Computed values

[hybrid DFT (HSE06)] O vacancy with added S near the amorphous Al2O3/amorphous InGa3Zn2O8 interface, z = 0.3 Å into amorphous InGa3Zn2O8, with z = 0 at interface 1 (remark: one site in one model): net spin moment (charge state 0) = 0.00 μB, length of the S atom's shortest bond, to Ga (charge state 0) = 2.217 Å, intrinsic atomic orbital (IAO) charge of the S atom (charge state 0) = -0.55 e
[detailed balance with unit sticking on r2SCAN+rVV10//rev-vdW-DF2] Al(CH3CH(CH2)CH3)2Cl adsorbed on the Al/Sc-terminated Al3Sc(111) surface (remark: the same calculation in rev-vdW-DF2 missed its lab check on binding energies): log10 of the desorption rate constant in s⁻¹ (200 °C) = -1.5, log10 of the desorption rate constant in s⁻¹ (300 °C) = 2.1, log10 of the desorption rate constant in s⁻¹ (400 °C) = 4.5
[DFT (LDA)] ZrO2:Zn (Pca2₁, 3.12% cation-site substitution, 1.56% of O sites vacant for charge balance), coherently strained (111) film, 0% biaxial, disorder represented by one Zr31ZnO63 quasirandom cell, single ferroelectric domain, 1-axis long, 3-axis parallel to the fluorite-referenced polarization (remark: not checked against measurements): piezoelectric constant e33 = -1.70 C/m², piezoelectric constant e31 = -1.19 C/m², piezoelectric constant e32 = -1.78 C/m², piezoelectric constant e15 = -0.15 C/m², piezoelectric constant e24 = 0.73 C/m²
[DFT (LDA)] rock-salt MgO, (001) film clamped to the lattice of NbN, space group I4/mmm, pseudocubic axes a ≤ b, single domain at 0 K and fixed strain (remark: not checked against measurements; r2SCAN+rVV10 misses the rise in permittivity seen in real (Be,Mg)O films): mean static permittivity = 14.8, static permittivity normal to the film = 6.86, static permittivity along a = 18.8, static permittivity along b = 18.8, static permittivity along c = 6.86